Compound & Space group & Functional & avg. imaginary dielectric constant from band-to-band transitions (800–2500 nm) & ⟨σ$_{abs}$⟩/V over the 700–1350 nm band for a small sphere in H₂O [μm² per μm³] & ⟨σ$_{abs}$⟩/V over the 400–700 nm band for a small sphere in H₂O [μm² per μm³] \\
\hline
orthorhombic FeMn$_4$Ge & Cmmm & r2SCAN & 36.0 & 3.4 & 14.3 \\